Calculated properties

With r²SCAN+rVV10, we obtain for K2CdGeBr6 [R3] a CBM effective mass of 0.38 m₀. With r²SCAN+rVV10, we obtain for Tl3Ce2BiS6 [C2/m] a CBM effective mass of 0.34 m₀. With r²SCAN, we obtain for SrLa2Cu2O6 [I4/mmm] a CBM effective mass of 1.30 m₀. With r²SCAN, we obtain for Ca2GaAlO5 [Ima2] a CBM effective mass of 0.47 m₀. Calculations on C2H6N6O2 [Cc] with r²SCAN+rVV10 yield a CBM effective mass of 22.00 m₀. Calculations on C13H28N2O13 [P1] with r²SCAN+rVV10 yield a CBM effective mass of 2.30 m₀. With r²SCAN, we obtain for CoSbP [P2_1/c] a CBM effective mass of 0.94 m₀. With r²SCAN, we obtain for RbSr(CO3)F [P-6m2] a CBM effective mass of 0.58 m₀. Calculations on strontium tantalum oxynitride [Ama2] with r²SCAN yield a CBM effective mass of 0.51 m₀. Calculations on PbMgCr2O8 [P-3m1] with r²SCAN yield a CBM effective mass of 2.00 m₀. Calculations on Ba2La2MgTi3O12 [P-3] with r²SCAN yield a CBM effective mass of 1.80 m₀. Calculations on Ac2SnAt2 [R-3m] with r²SCAN+rVV10 yield a CBM effective mass of 0.42 m₀.